First-principles data

Ag3Au2Cu3Sn4 [P2/m] / SevenNet-0 (machine-learned potential) / volume 19.3 Å³ per atom
CsCu2Hf2N4Rb [I-42m], +0.5% biaxial strain in the (001) plane / optB88-vdW / volume 19.3 Å³ per atom